monoclinic ZrO2, Cr-on-Zr substitution, charge -2, spin 2, about C1 symmetry, nucleus: Cr with 4 O at 1.98 to 2.12 Å, part of the defect and with the most spin; DD-PBE0 on HSE06 geometries (remark: not checked against measurements); chromium-53 nuclear quadrupole coupling constant (NQCC) -9.26 MHz